Computed values

Q: What does DD-PBE0 give for oxygen interstitial in melt-quenched amorphous InGaZnO<sub>4</sub> (3 K/ps) (at a site where it rests at charge 0 as a peroxide ion, with O bonded to Ga at 2.01 Å, In at 2.19 Å, In at 2.30 Å, and O bonded to Zn at 1.96 Å, In at 2.42 Å) (remark: a learned potential made the glass; not checked against measurements, and a related check on crystals missed; a single hole may be bound too weakly; one site in one model)?
A: The acceptor level (0/1-) below E<sub>c</sub> is 1.07 eV, the double acceptor level (1-/2-) below E<sub>c</sub> is 1.49 eV, the acceptor level (0/1-) above E<sub>v</sub> is 2.51 eV and the double acceptor level (1-/2-) above E<sub>v</sub> is 2.09 eV.

Task: estimate the HSE06 (relaxed in HSE06) result for a V_O filled by one H in amorphous In-Hf-O, In:Hf = 5:1 (site-averaged value) (remark: a learned potential made the glass; not checked against measurements; the RPA puts such levels lower in energy; leaves out sites that trap nothing, so probably too deep for the whole film; some of its traps are shallow in r2SCAN, and may ionise in a larger cell).
Answer: CTL (+1/-1) depth from the CBM, including any downhill hop at each charge -0.70 eV

Q: What does HSE06 (relaxed in HSE06) give for oxygen interstitial (O_i) in amorphous In-Zn oxide with In:Zn = 1:1 (at a site where it rests at charge 0 as a peroxide ion, with O bonded to Zn at 1.99 Å, In at 2.13 Å, Zn at 2.46 Å, and O bonded to Zn at 1.94 Å, In at 2.42 Å) (remark: a learned potential made the glass; not checked against measurements, and a related check on crystals missed; one site in one model; a lower form of another sort isn't counted)?
A: The acceptor level (0/1-) below E<sub>c</sub> is 0.47 eV and the acceptor level (0/1-) above E<sub>v</sub> is 1.49 eV.

Q: What does HISS give for V_O defect in amorphous In<sub>2</sub>O<sub>3</sub> (sample #2, 180 atoms) (remark: a learned potential made the glass; not checked against measurements)?
A: The E<sub>c</sub> − E(+2/0), lowest-energy site for each charge state is -0.54 eV.

Task: estimate the HISS result for an interstitial O2 molecule in amorphous Ga-Zn oxide (Ga:Zn = 5:1) (at a site beside a void where it rests at charge 0 as a triplet O2 molecule, with O bonded to no metal, and O bonded to no metal) (remark: a learned potential made the glass; not checked against measurements, and a related check on crystals missed; one site in one model).
Answer: transition level (0/2-) below E<sub>c</sub> 1.35 eV, acceptor level (0/1-) below E<sub>c</sub> 1.39 eV and double acceptor level (1-/2-) below E<sub>c</sub> 1.31 eV

Q: What does DFT-r2SCAN give for O_i defect in amorphous In-Ga-Zn oxide, cation ratio In:Ga:Zn = 3:1:1 (site whose q = 0 relaxed structure is a peroxide, cation distances 1.99 Å (Zn) and 2.18 Å (In) for one O, 2.15, 2.24 and 2.64 Å (all In) for the other) (remark: a learned potential made the glass; not checked against measurements, and a related check on crystals missed; the RPA puts such levels lower in energy; one site in one model; includes a lasting rearrangement of the glass)?
A: The transition level (0/2-) below E<sub>c</sub> is 0.39 eV.

Task: estimate the DFT-HSE06 result for oxygen interstitial (O_i) in amorphous In-Ga oxide with In:Ga = 1:5 (where, in charge state 0, a peroxide bond joins an O lying 1.97 and 2.01 Å from two Ga atoms to an O lying 1.95 Å from Ga and 2.23 Å from In) (remark: a learned potential made the glass; not checked against measurements, and a related check on crystals missed; a single hole may be bound too weakly; one site in one model).
Answer: double acceptor level (1-/2-) below E<sub>c</sub> 1.78 eV and double acceptor level (1-/2-) above E<sub>v</sub> 1.41 eV

Q: What does DD-RSH-CAM give for substitutional Bi on the Ge site (Bi<sub>Ge</sub>) in GeSi<sub>3</sub> (P-4m2) (atomically ordered alloy) (remark: spin-orbit coupling matters here, and is left out; a less sure level; may be too deep; this method missed its lab check)?
A: The donor level (1+/0) below E<sub>c</sub> is 0.18 eV.